{"compound": "Rh3GdSi7", "space_group": "R-3c", "method": "PBE+U", "maximum local spin moment [Bohr magnetons]": 6.880}
{"compound": "Cr2TiSr3O9", "space_group": "P-3m1", "method": "r2SCAN", "maximum local spin moment [Bohr magnetons]": 2.650}
{"compound": "MnNbZr", "space_group": "Imma", "system": "+1.6% [001] uniaxial strain, lateral dimensions fixed", "method": "SevenNet-0 (machine-learned potential)", "remark": "doubtful: it relaxed to a cell whose proportions differ from the given one's by over 8%", "strain energy per atom [meV/atom]": 2.049, "uniaxial tensile stress (negative in compression) [GPa]": 2.318}
{"compound": "ZnHg2Be", "space_group": "P2_1", "system": "uniaxial [001] strain of -1%", "method": "PBEsol", "distance from Be to its farthest first-shell neighbor [angstrom]": 2.565, "mean ε_trans [%]": 0.245}
{"compound": "Mg4PCl5", "space_group": "P-62m", "method": "PBE", "remark": "doubtful", "hole effective mass (harmonic mean over directions) [m_0]": 3.447}
{"compound": "TaSnC2", "space_group": "P-4m2", "method": "MACE-MPA-0 (machine-learned potential)", "formation enthalpy [eV per atom]": 0.42}
{"compound": "Sn2InAu9", "space_group": "P2", "system": "biaxial ε∥ = +2.4%, (001) plane", "method": "r2SCAN", "distance from In to its farthest first-shell neighbor [angstrom]": 3.180, "perpendicular strain ε⊥ along the (001) normal [%]": -3.793}
{"compound": "germanium monosulfide", "system": "two-dimensional (2D) nanosheet, in-plane εxx = εyy = +0.5%", "method": "PBE", "remark": "doubtful: it relaxed to a cell whose proportions differ from the given one's by over 8%", "IP [eV]": 5.13}
{"compound": "SnTiCa2O6", "space_group": "P4/mmm", "method": "rigid-ion Morse (force field)", "remark": "without LO-TO splitting", "top zone-centre optical mode [1/cm]": 861}
{"compound": "NbHfCN", "space_group": "R3m", "method": "PBEsol", "formation enthalpy [eV per atom]": -1.23}
{"compound": "ZnCd3S2Se2", "space_group": "Pm", "method": "HSE06@PBE", "calculated Eg (direct) [eV]": 1.791}
{"compound": "Mn4YLa3Si4", "space_group": "P4mm", "method": "PBE", "maximum local spin moment [Bohr magnetons]": 2.000}
{"compound": "NiNbSi", "space_group": "Pnma", "method": "PBE", "maximum local spin moment [Bohr magnetons]": 0.000}
{"compound": "Al2Ga3P5", "space_group": "I-4m2", "method": "LAK", "hole effective mass (harmonic mean over directions) [m_0]": 0.309}
{"compound": "Zn4CuO5", "space_group": "R3m", "method": "BLYP", "magnetic moment [μ_B/atom]": 0.00}
{"compound": "NiCoGe2", "space_group": "Pmc2_1", "method": "PBE", "electronic DOS in a window of about ±0.2 eV centered on the Fermi energy [states/eV per atom]": 0.363}